Computed values

DD-r²SCAN run on monoclinic HfO2, phosphorus at the hafnium position, spin magnetic moments of 0 and 1 μB in charge states +1 and 0, respectively, metastable in charge state +1 (remark: one charge is never the lowest (negative U); the host also self-traps holes; such values missed their lab check) finished: vertical emission energy if radiative (hole capture at charge 0) = 0.72 eV
HSE run on Si-I, lattice vacancy paired with an interstitial oxygen atom, spin state with total moment 1 μB for defect charge +1 and 0 μB for defect charge 0 (remark: a lower electronic state was found; such energies were too low in their lab check) finished: vertical emission energy if radiative (electron capture at charge +1) = 0.70 eV, vertical photoionization energy (hole release from charge +1) = 0.44 eV
HSE run on wurtzite GaN (P63mc), Mn on Ga's site next to a vacancy of Ga, net spin 4 μB at charge +1 and 5 μB at charge 0 (remark: the spin is unsure; a lower electronic state was found; such energies were too low in their lab check) finished: vertical emission energy if radiative (electron capture at charge +1) = 1.47 eV, vertical photoionization energy (electron release from charge 0) = 2.91 eV, vertical emission energy if radiative (hole capture at charge 0) = 0.31 eV, vertical photoionization energy (hole release from charge +1) = 1.74 eV
HSE run on alpha-Al2O3, iridium at the aluminum position, spin state with total moment 2 μB for defect charge +2 and 1 μB for defect charge +1 (remark: such energies were too low in their lab check) finished: vertical emission energy if radiative (electron capture at charge +2) = 5.99 eV, vertical photoionization energy (electron release from charge +1) = 7.98 eV, vertical emission energy if radiative (hole capture at charge +1) = 0.14 eV, vertical photoionization energy (hole release from charge +2) = 2.12 eV
HSE run on alpha-quartz SiO2 (P3221, #154), silicon interstitial, spin magnetic moments of 0 and 1 μB in charge states +4 and +3, respectively, metastable in charge state +4 (remark: one charge is never the lowest (negative U); an unsure charge correction; such energies were too low in their lab check) finished: vertical emission energy if radiative (electron capture at charge +4) = 3.86 eV, vertical photoionization energy (hole release from charge +4) = 3.96 eV
r²SCAN run on beta-Si3N4, iridium at the silicon position, spin state with total moment 0 μB for defect charge -3 and 1 μB for defect charge -4 (remark: an unsure charge correction; such energies were too low in their lab check) finished: vertical emission energy if radiative (electron capture at charge -3) = 0.17 eV, vertical photoionization energy (electron release from charge -4) = 2.31 eV, vertical emission energy if radiative (hole capture at charge -4) = 2.68 eV, vertical photoionization energy (hole release from charge -3) = 4.82 eV
HISS run on 4H-SiC (P63mc), interstitial Ta, net spin 0 μB at charge +1 and 1 μB at charge 0 (remark: a lower electronic state was found; such values missed their lab check) finished: vertical emission energy if radiative (electron capture at charge +1) = 0.44 eV, vertical photoionization energy (electron release from charge 0) = 1.49 eV, vertical emission energy if radiative (hole capture at charge 0) = 2.19 eV, vertical photoionization energy (hole release from charge +1) = 3.24 eV